Computed values

At the HSE06 on r2SCAN geometries level, an O atom (bonded to 2 Ga and 1 Zn; 2.59 Å from the defect) at interstitial H (charge +1; as a hydroxyl; nearest metals Ga at 2.6 Å, Zn at 2.7 Å, In at 2.7 Å, In at 3.0 Å and In at 3.0 Å) in melt-quenched amorphous InGaZnO4 (quench rate 270 K/ps) (remark: such values missed their lab check; a learned potential made the glass; includes a lasting rearrangement of the glass) shows a quadrupole coupling C_Q of ¹⁷O of 5.14 MHz.